Task: estimate the optB88-vdW on rev-vdW-DF2 geometries result for an ordered monolayer of the phosphonic acid C4H11O3P (R-PO(OH)2 → RPO3H* + ½ H2, R = butyl) on Au(111) (clean surface) (coverage 3.92 molecules nm⁻², 2 per surface cell) (remark: not checked against measurements; without the herringbone reconstruction).
Answer: energy change per molecule on reaction of the gas with the uncoated surface (negative if energy is released) -0.88 eV

Q: What does binary-encounter-Bethe (BEB) theory on Hartree-Fock orbitals with an ωB97M-V threshold give for gaseous La(OH)3 (name: trihydroxolanthanum) (remark: not checked against measurements; Hartree-Fock's electronic state may differ from DFT's)?
A: The maximum total electron-impact ionization cross section is 10.6 Å² and the electron ionization (EI) cross-section peak energy is 88 eV.

Q: What does r2SCAN+rVV10 give for the reaction H2(g) + Cl* → H* + HCl(g) (exchange with a surface group; the two bonds swap partners) at a surface Si atom on Cl-covered Si(001)-2×1, strained by −3.0% in its plane (2.22 nm² cell)?
A: The d(H–Si) at the TS (bond formed) is 1.66 Å, the d(H–Cl) at the TS (bond formed) is 1.57 Å, the d(H–H) at the TS (bond cleaved) is 0.99 Å, the R(Si-Cl) in the transition-state geometry, bond broken is 2.54 Å and the lower bound on ν_imag at the transition state is 920 cm⁻¹.

Q: What does RPBE//rev-vdW-DF2 give for RhCp(CO)2 adsorbed on Rh(211) (remark: the same calculation in rev-vdW-DF2 missed its lab check on binding energies; a bond is so stretched that an adsorbate may be little more than its pieces)?
A: The adsorption free energy in the harmonic approximation at 200 °C and 10 Pa is -1.19 eV, the adsorption free energy in the harmonic approximation at 300 °C and 10 Pa is -0.89 eV and the adsorption free energy in the harmonic approximation at 400 °C and 10 Pa is -0.60 eV.

Q: What does transition-state theory on rev-vdW-DF2//r2SCAN+rVV10 give for the reaction GaMe3 → C3H8Ga* + H* (by C-H scission, with the H going to the surface's N; GaMe3 = trimethylgallium) on clean TiN (100) facet (surface cell area 1.16 nm², p = 10 Pa) (remark: this method missed its lab check on sticking probabilities; with estimated vibrations)?
A: The log10[k(250 °C)/s⁻¹] for the adsorbed precursor state reacting is 1.5.

Task: estimate the r2SCAN+rVV10 result for (cyclopentadienyl)tris(dimethylamido)hafnium adsorbed on amorphous Si₂N₂O with surface coverages of 1.7 nm⁻² for NH₂, 3.4 nm⁻² for OH and 3.4 nm⁻² for NH (lateral cell area: 1.18 nm²) (remark: not checked against measurements; one patch of a glass that a learned potential made; the slab has a lower form).
Answer: adsorption energy of the intact molecule, negative when bound -1.01 eV

Q: What does PBEsol on r2SCAN+rVV10 geometries give for Mg substituting for Zn at the 180° domain wall on (213̄0) in wurtzite ZnO (kinked IDB*, kink spacing 2½ cells, migrating by kink motion, charge state 0, one defect per 89 Å² of wall) (remark: not checked against measurements)?
A: The defect–wall interaction energy, with attraction counted as positive is 0.013 eV and the absolute difference in defect energy between the two domains is 0.001 eV.

Task: estimate the HSE06 on r2SCAN+rVV10 geometries result for ZrO₂:Gd (6.25 cat%) in the monoclinic P21/c phase with compensating V_O on 1.56% of sites (in-plane lattice fixed to the polar phase's (001) plane at +2% biaxial strain, most stable orientation of this phase, one Zr₃₀Gd₂O₆₃ special quasirandom structure) (remark: not checked against measurements).
Answer: ΔE relative to the polar Pca2_1 film -88.1 meV per formula unit

Q: What does r2SCAN ΔSCF give for an In atom (neighbours O at 1.98, 2.05, 2.06, 2.25 and 2.32 Å; nearest metal Zn at 2.91 Å) in amorphous InGaZnO₄ generated with a cooling rate of 3 K/ps (non-defective cell, melt-quench realization 3) (remark: not checked against measurements; a learned potential made the glass)?
A: The XPS chemical shift ΔE_b of the In 3d level relative to its mean in the defect-free film is -0.32 eV.

Q: What does r²SCAN give for an interstitial N2 molecule in amorphous In-Ga-Zn oxide (In:Ga:Zn = 5:1:6) (at a site beside a void where it rests at charge 0 as an N2 molecule, with N bonded to Zn at 2.13 Å, and N bonded to In at 2.56 Å, Fermi level at the conduction band minimum, against N2 gas) (remark: a learned potential made the glass; not checked against measurements; without dispersion; one site in one model)?
A: The formation energy in charge state 0 is 0.97 eV.

Task: estimate the r²SCAN result for S_Al at the Σ3 (111)[11̄0] STGB in CsCl-type RhAl (1 solute atom per 0.61 nm²) (remark: not checked against measurements).
Answer: lowest segregation energy, referenced to a substitutional site in bulk RhAl (negative values favour segregation) -2.14 eV

Q: What does HSE06 on r2SCAN+rVV10 geometries give for polar orthorhombic Hf₀.₅Zr₀.₅O₂ with Ge substituting for 6.25% of the cations ((001) layer biaxially strained by +2%, one Hf₁₅Zr₁₅Ge₂O₆₄ quasirandom cell, no configurational averaging) (remark: not checked against measurements)?
A: The theoretical band gap E_g (counting any defect levels) is 5.63 eV.

Q: What does r2SCAN-D4//ωB97X-D3(BJ) give for the gas-phase reaction NH3 + Si(CH3)(OSiH3)3 → CH4 + Si(NH2)(OSiH3)3 (second reactant: a molecular model of a methyl; surface modeled: a low-k organosilicate) (remark: not checked against measurements)?
A: The enthalpy barrier at 298 K with respect to the free reactants on the singlet potential energy surface is 190.4 kJ mol⁻¹.

Q: What does HSE06-D3(BJ)//r2SCAN+rVV10 give for the ligand transfer F* + BCl3 → Cl* + BFCl2, which hands Cl to a top Hf atom (originally bonded to 6 F) on amorphous-state HfF₄ (lateral cell area of 1.39 nm²) (remark: not checked against measurements; one site of one small amorphous model)?
A: The ΔE_ads before reaction (negative if bound) is -0.61 eV, the reaction energy at infinite separation of both reactants and products is -0.44 eV, the reaction energy with products still adsorbed, relative to the separated reactants is -0.65 eV and the energy to desorb the gaseous product is 0.21 eV.

Q: What does r2SCAN + Boltzmann transport give for AlB2-type magnesium diboride in P6/mmm (remark: this method missed its lab check)?
A: The electron-phonon resistivity at 295 K along [100] is 6.38 uOhm cm, the phonon-limited electrical resistivity along c at 295 K is 6.01 uOhm cm and the direction-averaged phonon-limited resistivity at 295 K is 6.25 uOhm cm.

Task: estimate the scalar-relativistic ωB97M-V result for a neutral Al atom interacting with a neutral Bi atom in vacuum (lowest-energy spin-unrestricted solution found) (remark: unlike r2SCAN's).
Answer: excess of α over β electrons at an interatomic distance of 0.25 Å 0.00, excess of α over β electrons at an interatomic distance of 0.3 Å 0.00, excess of α over β electrons at an interatomic distance of 0.35 Å 0.00 and excess of α over β electrons at an interatomic distance of 0.4 Å 0.00

Q: What does CCSD(T)//PBE0-D3(BJ) give for the gas-phase reaction Ir(EtCp)(CO)2 → Ir(EtCp)(CO) + CO (remark: not checked against measurements; a ground state's spin is unsure)?
A: The ΔH_298K of reaction is 282.9 kJ mol⁻¹.

Q: What does r2SCAN-D4//ωB97X-D3(BJ) give for the gas-phase dissociative electron attachment e⁻ + TaCl3(OiPr) → TaCl2(OiPr)⁻ + Cl (remark: not checked against measurements)?
A: The thermodynamic threshold energy at 0 K is 3.75 eV.

Task: estimate the r²SCAN result for polar orthorhombic (Pca21) HfO₂ with Lu on 18.8% of the cation sites and compensating vacancies on 4.69% of the O sites (stress-free, one SQS (Hf₂₆Lu₆O₆₁), homogeneous switching, polar layers become spacers and spacers become polar) (remark: not checked against measurements; the polar phase is strongly distorted; a more distorted form of the stress-free polar phase is lower).
Answer: polarisation switching barrier 65.3 meV per formula unit, relative energy of the reversed state (initial state = 0, dopants not redistributed) 62.3 meV per formula unit and P_sp (half the switching charge along c) 34.1 μC cm⁻²

Task: estimate the PBEsol on rescaled r2SCAN geometries result for a suspended (100)-oriented film, 0.89 nm in thickness, of copper in Fm3̄m (number of atomic layers N = 5) (remark: not checked against measurements).
Answer: energy per atom relative to the bulk crystal at 0 K 0.282 eV per atom and effective surface energy γ_eff at 0 K (excess energy per nominal area) 1.78 J/m²

Task: estimate the r2SCAN+rVV10 result for the F atom adsorbed on a clean rutile SnO₂(110) slab (0.78 adsorbates per nm²) (remark: not checked against measurements; the gap nearly closes, so it's sensitive to the cell and method; depends on the slab's thickness).
Answer: adsorption energy (negative if bound) -2.60 eV and adsorption energy referenced to half a gas-phase F₂ molecule -1.74 eV

Task: estimate the harmonic transition-state theory on optB88-vdW//rev-vdW-DF2 result for CH₃CH₂CH₂CH(a) → CH₃CH₂CH₂C(a) + H(a) on the Si-terminated (101̄2) face of NbSi₂ (remark: the same calculation in rev-vdW-DF2 missed its lab check on barriers).
Answer: log10 of the forward rate constant in s⁻¹ at 200 °C 8.3, log10 of the forward rate constant in s⁻¹ at 300 °C 9.1, log10 of the forward rate constant in s⁻¹ at 400 °C 9.7 and log10 of the reverse rate constant in s⁻¹ at 300 °C, per site at unit coverages 6.3

Task: estimate the ωB97M(2)//PBE0-D3(BJ) result for the gas-phase reaction ScCl3(NMe3) → ScCl3 + NMe3 (remark: not checked against measurements).
Answer: DH_298 (bond dissociation enthalpy) 184.0 kJ mol⁻¹

Task: estimate the LAK on r2SCAN geometries result for an O atom (bonded to 1 In and 2 Ga; to 2 Ga without the defect; 2.81 Å from the defect) at an O vacancy (charge 0; the missing O was bonded to 2 In and 2 Ga; nearest metals Ga at 1.5 Å, In at 1.9 Å, In at 2.3 Å, Ga at 2.5 Å and Ga at 3.4 Å) in amorphous In-Ga oxide (In:Ga = 1:2) (remark: such values missed their lab check; a learned potential made the glass).
Answer: ¹⁷O quadrupole coupling C_Q (eQV_zz/h) -4.23 MHz

Task: estimate the transition-state theory on r2SCAN+rVV10 result for one CH4 molecule in reduced-density amorphous SiO₂ (at the migration bottleneck of one glass model, inside a ring with 9 Si and 9 O members, centred 2.6 Å from the nearest atom before gas insertion, tightest contact 2.38 Å from guest H to host O) (remark: not checked against measurements; the glass is a bond-switching model; uncertain by an order of magnitude or more; a real film may be far more permeable).
Answer: log₁₀[P/(mol m⁻¹ s⁻¹ Pa⁻¹)] (that cell, dilute gas, 25 °C) -18.7, log₁₀[P/(mol m⁻¹ s⁻¹ Pa⁻¹)] (that cell, dilute gas, 200 °C) -17.0, log₁₀[P/(mol m⁻¹ s⁻¹ Pa⁻¹)] (that cell, dilute gas, 400 °C) -16.0 and log₁₀[P/(mol m⁻¹ s⁻¹ Pa⁻¹)] (that cell, dilute gas, 900 °C) -14.9

Q: What does optB86b-vdW on r2SCAN geometries give for Mn on Co's site in CoSi2 in Fm-3m (rich limits set by the pure elements or spontaneous vacancies, ignoring other compounds) (remark: not checked against measurements)?
A: The E_sol(Mn), Co-rich, μ_Mn = E_bulk(Mn) is 1.38 eV and the E_sol(Mn), Si-rich, μ_Mn = E_bulk(Mn) is 0.04 eV.

Q: What does optB88-vdW//rev-vdW-DF2 give for the dissociation of adsorbed Ta(CH₃O)₂(NH) to adsorbed Ta(CH₃O)(NH) and CH₃O on N-terminated ε-TaN(101̄1) (remark: the same calculation in rev-vdW-DF2 missed its lab check; an earlier saddle may be higher)?
A: The E_a from the adsorbed reactant is 1.22 eV.

Q: What does r²SCAN give for an O atom (bonded to 4 In; 2.22 Å from the defect) at an O vacancy (charge 0; the missing O was bonded to 4 In; nearest metals In at 1.7 Å, In at 1.9 Å, In at 2.4 Å, In at 2.7 Å and In at 3.5 Å) in amorphous In-Ga-Zn oxide (In:Ga:Zn = 4:1:1) (remark: such values missed their lab check; a learned potential made the glass; the sign means little, as η is near 1)?
A: The ¹⁷O quadrupole coupling C_Q (eQV_zz/h) is 1.74 MHz and the EFG tensor asymmetry is 0.98.

Q: What does LDA on r2SCAN+rVV10 geometries give for a vacancy of N at the 180° domain wall on (21-30) in wurtzite AlN (an IDB* with a kink every 2½ cells, whose step moves those kinks, at -2% biaxial strain across the polar axis, charge +1, one defect per 81 Å² of wall) (remark: not checked against measurements; uncorrected for its images' field, which can attract the wall)?
A: The defect–wall interaction energy, with attraction counted as positive is 0.264 eV and the absolute difference in defect energy between the two domains is 0.000 eV.

Task: estimate the r2SCAN-D4//PBE0-D3(BJ) result for the gas-phase reaction ZrPh(NMe2)3 → Zr(NMe2)3 + Ph (remark: not checked against measurements).
Answer: DH_298 (bond dissociation enthalpy) 327.4 kJ mol⁻¹

Q: What does r2SCAN+rVV10 give for thiophene adsorbed on bare Mo(110) (coverage 0.89 per nm², intact) (remark: this method missed its lab check; at best metastable, as a reacted form is lower in r2SCAN+rVV10)?
A: The adsorption energy (negative if bound) is -2.88 eV.

Task: estimate the transition-state theory on ωB97M-V//r2SCAN+rVV10 result for the reaction Si3H8(g) → Si2H5* + SiH3* (dissociative adsorption) at the two atoms of one dimer (bare Ge and bare Ge) on Si(001)-(2×1):H surface, apart from the reacting sites (2.36 nm² slab cell) (remark: r2SCAN+rVV10 missed its lab check on barriers).
Answer: base-10 logarithm of the rate constant (s⁻¹) at 800 °C, with the adsorbed state as the initial state 9.6 and base-10 logarithm of the rate constant (s⁻¹) at 1000 °C, with the adsorbed state as the initial state 9.8